When the (100) face of Ag5BrF4 [I4/m] (7.8 Å thick) is calculated with PBEsol (remark: doubtful: the cells may differ in a second way, such as a distortion that only some of them made, so their differences needn't come from the stated change), the surface energy σ is 0.26 J/m^2.